crystal  space group  theory  result
Pt5Mg2Li  I4/mmm, no. 139  r²SCAN  number of 5d electrons per platinum atom in filled states 9.2; EF-referenced center of mass of the occupied Pt 5d partial DOS -3.20 eV
Pb2In3RhLa3  P-62m, no. 189  r²SCAN  number of 5s electrons per indium atom in filled states 1.1; EF-referenced center of mass of the occupied In 5s partial DOS -5.70 eV; number of 5p electrons per indium atom in filled states 2.0; EF-referenced center of mass of the occupied In 5p partial DOS -2.72 eV; number of 6s electrons per lead atom in filled states 1.4; EF-referenced center of mass of the occupied Pb 6s partial DOS -8.98 eV